First-principles data

## SiHMe3 adsorbed on TiN(111), with a full layer of O in the places of the next N, and H on one O in three, coverage 1.08 per nm², intact
rev-vdW-DF2 results
remark: not checked against measurements; an idealized termination
adsorption energy (negative if bound): -0.45 eV

## HBr adsorbed on Mo(321)
optB88-vdW//rev-vdW-DF2 results
remark: the same calculation in rev-vdW-DF2 missed its lab check
adsorption energy (negative if bound): -0.60 eV

## Si2H6 on mono-H-terminated Ge(100)-(2×1), both dimer atoms carrying one H each, associative (non-dissociative) adsorption at 0.78 nm⁻²
rev-vdW-DF2//r2SCAN+rVV10 results
remark: not checked against measurements
adsorption energy (negative if bound): -0.35 eV

## Ru(EtCp)2 adsorbed on bare anatase TiO2(101), associative (non-dissociative) adsorption at 0.52 nm⁻²
rev-vdW-DF2//r2SCAN+rVV10 results
remark: not checked against measurements
adsorption energy (negative if bound): -0.74 eV

## clean RuAl(110) with adsorbed HCl, associative (non-dissociative) adsorption at 1.00 nm⁻²
rev-vdW-DF2 results
remark: the same calculation in r2SCAN+rVV10 missed its lab check; at best metastable, as a reacted form is lower in r2SCAN+rVV10
adsorption energy (negative if bound): -0.42 eV

## CH4 adsorption complex on hydroxylated rutile SnO2(110) (4.7 terminal OH/nm², 4.7 bridging OH/nm²), associative (non-dissociative) adsorption at 0.78 nm⁻²
rev-vdW-DF2//r2SCAN+rVV10 results
remark: not checked against measurements; depends on the slab's thickness
adsorption energy (negative if bound): -0.14 eV

## CHF3 on β-Si3N4(0001) with surface coverages of 6.0 OH/nm² and 6.0 NH/nm², associative (non-dissociative) adsorption at 0.67 nm⁻²
HSE06-D3//r2SCAN+rVV10 results
remark: not checked against measurements; the surface is metastable, as it has a lower form
adsorption energy (negative if bound): -0.24 eV

## (allyl)(cyclopentadienyl)palladium adsorbed on α-cristobalite SiO2(101) with 4.9 single silanols per nm², coverage 0.61 per nm², intact
HSE06-D3//r2SCAN+rVV10 results
remark: the same calculation in r2SCAN+rVV10 missed its lab check
adsorption energy (negative if bound): -0.85 eV

## Hf(OMe)4 adsorbed on Co(0001), with a full layer of H in fcc hollows, associative (non-dissociative) adsorption at 1.19 nm⁻²
rev-vdW-DF2 results
remark: not checked against measurements; counts from the monomer, though the vapour can be largely dimers
adsorption energy (negative if bound): -0.63 eV

## Ta(NtBu)(NEt2)3 adsorbed on bare bixbyite Y2O3(111), coverage 0.52 per nm², intact
HSE06-D3//r2SCAN+rVV10 results
remark: not checked against measurements
adsorption energy (negative if bound): -3.25 eV

## Hf(NMe2)4 adsorbed on bare monoclinic WO3(001), associative (non-dissociative) adsorption at 0.92 nm⁻²
r2SCAN+rVV10 results
remark: not checked against measurements; the gap nearly closes, so it's sensitive to the cell and method
adsorption energy (negative if bound): -2.64 eV

## WCl5 on clean Ru(0001), associative (non-dissociative) adsorption at 0.99 nm⁻²
rev-vdW-DF2 results
remark: the same calculation in r2SCAN+rVV10 missed its lab check; at best metastable, as a reacted form is lower in r2SCAN+rVV10
adsorption energy (negative if bound): -4.82 eV

## trimethylgallium adsorbed on an adsorbate-free Ir(111) surface, associative (non-dissociative) adsorption at 0.98 nm⁻²
vdW-DF2 results
remark: the same calculation in r2SCAN+rVV10 missed its lab check; at best metastable, as a reacted form is lower in r2SCAN+rVV10
adsorption energy (negative if bound): -0.51 eV

## PH3 adsorbed on a free monolayer of WSe2, coverage 0.66 per nm², intact
r2SCAN+rVV10 results
remark: not checked against measurements
adsorption energy (negative if bound): -0.18 eV

## BI3 on Cu(111)
rev-vdW-DF2 results
remark: this method missed its lab check; some starts fell apart, so it may be short-lived
adsorption energy (negative if bound): -1.91 eV
formation energy (against HI(g), BH3(g) and H2(g)): -3.61 eV

## N adatom on a bare Ni(111) slab, adsorbate density 1.20 nm^-2
r2SCAN+rVV10 results
remark: this method missed its lab check
adsorption energy (negative if bound): -5.01 eV
adsorption energy (against half a free N2 molecule): -0.21 eV

## HfCp(NMe2)3 adsorbed on a free monolayer of MoS2, associative (non-dissociative) adsorption at 0.72 nm⁻²
ωB97M-V//r2SCAN+rVV10 results
remark: not checked against measurements
adsorption energy (negative if bound): -0.91 eV

## adsorbed SiH3OC(CH3)(CHC(CH3)(O)) on CoSi2(110) with Co/Si termination
r2SCAN+rVV10//rev-vdW-DF2 results
remark: the same calculation in rev-vdW-DF2 missed its lab check; a lower, chelated state may have been missed; some starts fell apart, so it may be short-lived
adsorption energy (negative if bound): -2.04 eV
formation energy (against CH4(g), H2O(g), SiH4(g) and H2(g)): 3.79 eV

## N2O adsorbed on Si0.5Ge0.5(100)-(2×1), with one H on each dimer atom, coverage 0.82 per nm², intact
r2SCAN+rVV10 results
remark: not checked against measurements; one random arrangement of the alloy; at best metastable, as a reacted form is lower in r2SCAN+rVV10
adsorption energy (negative if bound): -0.19 eV

## SiMe3(OMe) adsorbed on fluorinated monoclinic HfO2(-111), with 18.3 F per nm², associative (non-dissociative) adsorption at 0.76 nm⁻²
RPBE-D3//r2SCAN+rVV10 results
remark: not checked against measurements; the surface is metastable, as it has a lower form; a bond of the surface opens
adsorption energy (negative if bound): -1.14 eV

## HfCp(NMe2)3 adsorbed on Si(100)-(2×1), with one OH and one H on each dimer, and every OH on the same side of the row, associative (non-dissociative) adsorption at 0.85 nm⁻²
HSE06-D3//r2SCAN+rVV10 results
remark: not checked against measurements
adsorption energy (negative if bound): -1.04 eV

## Hf(NEt2)4 adsorbed on hydroxylated α-Al2O3(0001), with 15.3 bridging OH per nm², associative (non-dissociative) adsorption at 0.73 nm⁻²
ωB97M-V//r2SCAN+rVV10 results
remark: not checked against measurements
adsorption energy (negative if bound): -1.40 eV

## AlH(CH3)Br on Al-terminated gamma-TiAl(110)
RPBE//rev-vdW-DF2 results
remark: the same calculation in rev-vdW-DF2 missed its lab check; some starts fell apart, so it may be short-lived
adsorption energy (negative if bound): -1.21 eV
formation energy (against Al(s), HBr(g), CH4(g) and H2(g)): -1.21 eV

## NH3 adsorbed on fluorinated bixbyite In2O3(111) with 10.1 F per nm², associative (non-dissociative) adsorption at 0.56 nm⁻²
RPBE-D3//r2SCAN+rVV10 results
remark: not checked against measurements; one of several forms of this termination; a bond of the surface opens
adsorption energy (negative if bound): -1.50 eV